We ran PBE on Ti2HfCN2 (I4/mmm) and found that its average DOS within approximately ±0.4 eV of the Fermi level is 0.369 states/eV per atom.
We ran r2SCAN+rVV10 on V_{Ir}^0 (site 2 of 2) in ZrTaIr2Si2 (Pmn21) (24 atoms per supercell) and found that its average DOS within approximately ±0.4 eV of the Fermi level is 0.479 states/eV per atom.
We ran PBE+D3(BJ) on Ga_{Sn} (site 2 of 4) in SnSTe (P3m1) (x_Ga = 8.33%) and found that its average DOS within approximately ±0.4 eV of the Fermi level is 0.340 states/eV per atom.
We ran r2SCAN+rVV10 on YRe2SiB (Cmcm) and found that its average DOS within approximately ±0.4 eV of the Fermi level is 0.476 states/eV per atom.